Within HSE06+SOC, the In₀.₃₁₂₅Al₀.₄₃₇₅Ga₀.₂₅As₀.₆₂₅Sb₀.₃₇₅/Al₀.₆₂₅Ga₀.₃₇₅As₀.₁₂₅Sb₀.₈₇₅ interface, pseudomorphic on InAs(001) is found to have a barrier height for electrons going from the first layer to the second layer of 0.627 eV, a barrier height for holes going from the first layer to the second layer of -0.163 eV, a calculated band gap of the first layer of 0.881 eV and a calculated band gap of the second layer of 1.35 eV.